Computed values

transition-state theory on r²SCAN+rVV10 gives one adsorbed cobalt atom at a step with a triangular microfacet (B type) on the (111) surface of copper (remark: this method missed its lab check on barriers; only a scale, as the barrier is under 3 kT) a rate constant k(25 °C) per path for terrace hops of 5.6e+11 s⁻¹, a rate constant k(100 °C) per path for terrace hops of 7.3e+11 s⁻¹, a rate constant k(250 °C) per path for terrace hops of 9.8e+11 s⁻¹ and a rate constant k(400 °C) per path for terrace hops of 1.2e+12 s⁻¹. transition-state theory on RPBE with PBEsol's prefactor gives one Cu adatom at the A step of Rh(111), the step with a square microfacet (remark: the same calculation in r2SCAN+rVV10 missed its lab check on barriers; only a scale, as the barrier is under 3 kT) a rate constant k(250 °C) per path for terrace hops of 2.3e+11 s⁻¹ and a rate constant k(400 °C) per path for terrace hops of 3.7e+11 s⁻¹. transition-state theory on r²SCAN+rVV10 predicts that an isolated Rh adatom at a close-packed step edge of Ir(100) (remark: this method missed its lab check on barriers) has a rate constant k(25 °C) per path for terrace hops of 1.6e-05 s⁻¹, a rate constant k(100 °C) per path for terrace hops of 0.047 s⁻¹, a rate constant k(250 °C) per path for terrace hops of 420 s⁻¹ and a rate constant k(400 °C) per path for terrace hops of 65000 s⁻¹. transition-state theory on PBEsol with r²SCAN+rVV10's prefactor predicts that an isolated Mo adatom at an Ge-alloyed close-packed step edge on Mo(110) (Ge in alternate edge sites) (remark: the same calculation in r2SCAN+rVV10 missed its lab check on barriers; the adatom is metastable, as it's lower once it enters or rearranges the surface; the added element's arrangement is assumed) has a rate constant k(25 °C) per path for terrace hops of 110 s⁻¹, a rate constant k(100 °C) per path for terrace hops of 13000 s⁻¹, a rate constant k(250 °C) per path for terrace hops of 2.9e+06 s⁻¹ and a rate constant k(400 °C) per path for terrace hops of 5.8e+07 s⁻¹. transition-state theory on r²SCAN+rVV10 predicts that an isolated Ir adatom at a close-packed step edge of W(110) (remark: this method missed its lab check on barriers; the slab's magnetism may be an artefact) has a rate constant k(25 °C) per path for terrace hops of 9.9e-06 s⁻¹, a rate constant k(100 °C) per path for terrace hops of 0.026 s⁻¹, a rate constant k(250 °C) per path for terrace hops of 200 s⁻¹ and a rate constant k(400 °C) per path for terrace hops of 28000 s⁻¹. transition-state theory on PBEsol predicts that an isolated Ru adatom at the B step of Ru(0001) (triangular microfacet) whose edge row has Al in every third site (remark: the same calculation in r2SCAN+rVV10 missed its lab check on barriers; functionals disagree on its spin; the added element's arrangement is assumed) has a rate constant k(25 °C) per path for terrace hops of 0.011 s⁻¹, a rate constant k(100 °C) per path for terrace hops of 8.7 s⁻¹, a rate constant k(250 °C) per path for terrace hops of 18000 s⁻¹ and a rate constant k(400 °C) per path for terrace hops of 1.3e+06 s⁻¹. transition-state theory on RPBE with r²SCAN+rVV10's prefactor predicts that a lone aluminum adatom at a B step on Al(111) whose edge has silicon in every second site (remark: the same calculation in r2SCAN+rVV10 missed its lab check on barriers; a lower route may have been missed; the added element's arrangement is assumed) has a rate constant k(25 °C) per path for terrace hops of 8.3e+10 s⁻¹ and a rate constant k(100 °C) per path for terrace hops of 1.8e+11 s⁻¹. transition-state theory on r²SCAN+rVV10 predicts that an isolated gold adatom at an A step on Au(111) (remark: this method missed its lab check on barriers) has a rate constant k(25 °C) per path for terrace hops of 6.8e+09 s⁻¹ and a rate constant k(100 °C) per path for terrace hops of 1.9e+10 s⁻¹. transition-state theory on r²SCAN+rVV10 with RPBE's prefactor predicts that an isolated cobalt adatom at an A step on Co(0001) (remark: this method missed its lab check on barriers; only a scale, as the barrier is under 3 kT) has a rate constant k(25 °C) per path for terrace hops of 2.6e+11 s⁻¹, a rate constant k(100 °C) per path for terrace hops of 4.1e+11 s⁻¹, a rate constant k(250 °C) per path for terrace hops of 6.8e+11 s⁻¹ and a rate constant k(400 °C) per path for terrace hops of 9.1e+11 s⁻¹.